Computed values

With r2SCAN, we obtain for TiNbGe (space group No. 139) a theoretical density of 7.218 g/cc, an average nearest-neighbour interatomic distance of 2.652 angstrom, a unit-cell edge length a of 3.668 angstrom, a cell length c of 14.59 angstrom and a ⟨dNN⟩ (Ti site, 12-fold coordination) of 2.829 angstrom.

With PBEsol, we obtain for NiZrGe (space group No. 186) (remark: doubtful) a 300 K lattice-scattering resistivity in the basal plane of 34.79 μΩ·cm, an e-ph resistivity at 300 K (I ∥ c) of 88.11 μΩ·cm, an electron-phonon coupling parameter of 0.238 and an electronic mean free path at T = 300 K of 26.09 nm.

Calculations on SnPt2AlSr (space group No. 119) with PBEsol yield a bulk modulus K of 101 GPa.

With HSE06, we obtain for Mn5Ge (space group No. 164) a computed bandgap of 0.00 eV.

Calculations on Pd3AuW2 (space group No. 25) with PBEsol yield a DOS near EF (about ±0.2 eV) of 0.515 states/eV per atom.

Calculations on PbPdTi6 (space group No. 200) with r2SCAN yield a formation energy per atom of -0.24 eV per atom.

With SOGGA, we obtain for IrLaBa (space group No. 156) an average volume per atom of 35.9 Å3/atom.

Calculations on V2LuYO8 (space group No. 119) with r2SCAN+D3(BJ)-ATM (remark: without LO-TO splitting) yield a highest-frequency Γ mode without LO–TO splitting of 926 cm⁻¹.

With MS2, we obtain for NaRbSb2S4 (space group No. 5) (remark: doubtful: it includes the strain energy of another functional's geometry) a formation energy per atom of -0.72 eV per atom.

With HSE06, we obtain for AlRbPH (space group No. 186) (+3% biaxial strain in the (0001) plane) an εzz (z normal to the (0001) plane) of -1.789 %.

With PBEsol, we obtain for ferroelectric LiTaO3 (space group R3c) (-1.5% uniaxial strain along [0001]) a strain energy of 1.656 meV per atom and a tension-positive uniaxial stress of -3.344 GPa.

Calculations on PtCoBr6 (space group No. 148) with HSE06 yield a formation energy per atom of -0.54 eV per atom.